First-principles data

α-quartz SiO2 (#154), S incorporated on the O sublattice, total spin moment of 1 μB in the +1 charge state and 0 μB in the 0 charge state
functional: HSE06
remark: such values missed their lab check
free-to-bound emission linewidth at 0 K (electron capture in charge state +1): 0.65 eV

monoclinic HfO2, Fe incorporated on the Hf sublattice, total spin moment of 5 μB in the -1 charge state and 4 μB in the -2 charge state
functional: HISS
remark: the host also self-traps holes; such values missed their lab check
PL FWHM (0 K, hole capture, initial charge -2): 0.57 eV

m-ZrO2, Rh incorporated on the Zr sublattice, total spin moment of 1 μB in the -2 charge state and 0 μB in the -3 charge state
functional: DD-r2SCAN
remark: one charge is never the lowest (negative U); the host also self-traps holes; such values missed their lab check
PL FWHM (0 K, hole capture, initial charge -3): 0.50 eV

Si, S–H complex (S_Si–H_i), total spin moment of 0 μB in the +1 charge state and 1 μB in the 0 charge state
functional: DD-r2SCAN
remark: depends on the cell's size; such values missed their lab check
free-to-bound emission linewidth at 0 K (electron capture in charge state +1): 0.06 eV
PL FWHM (0 K, hole capture, initial charge 0): 0.08 eV

beta-Ga2O3 (#12), N incorporated on the O sublattice, 4-fold Ga-coordinated O site, mean distance 2.01 Å, total magnetic moment 1 μB for q = 0 and 0 μB for q = -1, metastable configuration for q = 0
functional: HSE06
remark: such values missed their lab check
free-to-bound emission linewidth at 0 K (electron capture in charge state 0): 0.59 eV

C (Fd-3m), Cu on C's site, net spin 2 μB at charge +1 and 3 μB at charge 0
functional: HISS
remark: the spin is unsure; such values missed their lab check
free-to-bound emission linewidth at 0 K (electron capture in charge state +1): 0.21 eV
PL FWHM (0 K, hole capture, initial charge 0): 0.21 eV

Ge, H in an interstitial position, M_tot = 1 μ_B at q = 0, M_tot = 0 μ_B at q = -1, metastable state at q = 0
functional: HISS
remark: one charge is never the lowest (negative U); such values missed their lab check
free-to-bound emission linewidth at 0 K (electron capture in charge state 0): 0.15 eV

β-Si3N4, Mg–vacancy complex (Mg_Si–V_N), on N bonded to 3 Si at 1.73 Å on average, magnetization 0 μB per cell at charge +1 and 1 μB per cell at charge 0
functional: DD-r2SCAN
remark: one charge is never the lowest (negative U); such values missed their lab check
free-to-bound emission linewidth at 0 K (electron capture in charge state +1): 0.67 eV

4H-SiC, Pt in an interstitial position, total spin moment of 0 μB in the +2 charge state and 1 μB in the +1 charge state
functional: r²SCAN
remark: such values missed their lab check
free-to-bound emission linewidth at 0 K (electron capture in charge state +2): 0.28 eV

HfZrO4 (#7), Co incorporated on the Hf sublattice, total spin moment of 5 μB in the 0 charge state and 4 μB in the -1 charge state
functional: HSE06
remark: the same atoms are lower as another defect; such values missed their lab check
free-to-bound emission linewidth at 0 K (electron capture in charge state 0): 0.52 eV

GaAs, Hf incorporated on the Ga sublattice, total spin moment of 0 μB in the +1 charge state and 1 μB in the 0 charge state
functional: DD-r2SCAN
remark: such values missed their lab check
PL FWHM (0 K, hole capture, initial charge 0): 0.10 eV

GaN, Si incorporated on the N sublattice, total spin moment of 2 μB in the +1 charge state and 1 μB in the 0 charge state
functional: HSE06
remark: one charge is never the lowest (negative U); the same atoms are lower as another defect; such values missed their lab check
free-to-bound emission linewidth at 0 K (electron capture in charge state +1): 0.39 eV
PL FWHM (0 K, hole capture, initial charge 0): 0.37 eV

wurtzite AlN (P63mc), Zn on Al's site, net spin 1 μB at charge 0 and 0 μB at charge -1
functional: HSE06
remark: such values missed their lab check
free-to-bound emission linewidth at 0 K (electron capture in charge state 0): 0.52 eV

hexagonal La2O3, Al incorporated on the La sublattice, total spin moment of 1 μB in the +1 charge state and 0 μB in the 0 charge state
functional: HISS
remark: such values missed their lab check
free-to-bound emission linewidth at 0 K (electron capture in charge state +1): 0.49 eV

zinc-blende SiGe (F-43m), Ga on Si's site next to a vacancy of Si, an ordered alloy, net spin 1 μB at charge 0 and 0 μB at charge -1
functional: HSE06
remark: the same atoms are lower as another defect; the spin is unsure; may be a broken-symmetry spin state; such values missed their lab check
free-to-bound emission linewidth at 0 K (electron capture in charge state 0): 0.10 eV
PL FWHM (0 K, hole capture, initial charge -1): 0.03 eV